DFT results

* BaPd₅Ag₇ (Imm2): r²SCAN main component Vzz of the EFG tensor at Ba 0.32 ×10²¹ V/m², (Vxx − Vyy)/Vzz at the Ba site 0.76, magnitude of the Ba quadrupole coupling constant 1.82 MHz, highest-frequency Ba NQR line 0.995 MHz